Crystal	Symmetry	System	Theory	Average outward displacement of the defect's nearest neighbors [Å]	Maximum host-atom displacement Δr_max [Å]
magnesium zinc oxide (MgZn₂O₃)	Pmm2	neutral O-site vacancy (site 4 of 4), 24-atom cell	DFT (r2SCAN)	-0.087	0.213